| compound | space group | theory | result |
|---|---|---|---|
| FeCo₇ | Cmmm | DFT-r2SCAN | shortest Co–Co distance 2.46 Å; Fe–Co nearest-neighbor distance 2.49 Å |
| V₆O₁₁ | Cmcm | r2SCAN+U | V–O nearest-neighbor distance 1.70 Å |
| Hf₄CoNiP₂ | Pm | DFT-r2SCAN | Ni–P nearest-neighbor distance 2.28 Å; Co–P nearest-neighbor distance 2.31 Å; Hf–Co nearest-neighbor distance 2.60 Å; Hf–Ni nearest-neighbor distance 2.66 Å |
| Fe₅Pt₄ | I4/mmm | DFT-r2SCAN | shortest Fe–Fe distance 2.67 Å; Fe–Pt nearest-neighbor distance 2.67 Å |